Computed values

- Na₃SbS₄ (I4̄2m): DFT-r2SCAN formation energy per atom -0.91 eV per atom
- EuHfO₃ (Imma): DFT-r2SCAN formation energy per atom -3.61 eV per atom
- Li₂BaTe₂ (P3̄m1): HSEsol formation energy per atom -1.50 eV per atom
- EuBe₂As₂ (P3̄m1): DFT-r2SCAN formation energy per atom -0.75 eV per atom
- K₃Ni₄O₈ (R3̄m): r²SCAN+rVV10 formation energy per atom -1.30 eV per atom
- TiTaNi₆ (P6̄m2): DFT-r2SCAN formation energy per atom -0.39 eV per atom
- RbBaHgBi (F4̄3m): DFT-r2SCAN formation energy per atom -0.72 eV per atom
- MgIn₃ (Pm3̄m): DFT-PBE formation energy per atom -0.05 eV per atom